crystal, system, theory, remark, result
2H-tungsten disulfide, "H_i, μ_tot(q = +1) = 0 μB, μ_tot(q = 0) = 1 μB, q = +1 in a metastable atomic configuration", DFT (r2SCAN), one vibration describes it poorly; such values missed their lab check, "Huang–Rhys factor in charge state +1, starting from the geometry of charge state 0 9.8; effective phonon frequency ħΩ for charge state +1 in the +1/0 configuration coordinate diagram 59 meV; effective phonon frequency ħΩ for charge state 0 in the +1/0 configuration coordinate diagram 59 meV"
near-interface V_Si for HfO2/SiO2 on Si0.75Ge0.25(001) with the in-plane lattice constant of Si, "7.3 Å into the Si0.75Ge0.25 from interface 4, the lower (001) face of Si0.75Ge0.25 against SiO2, at a site bonded to 1 Ge + 3 Si, Fermi level at the VBM of Si0.75Ge0.25, against Si", hybrid DFT (HSE06), one site in one model; a nearby site is lower; a lower state of another sort isn't counted; includes a wider rearrangement of the stack; not checked against measurements, formation energy of the defect with charge q = 0 3.65 eV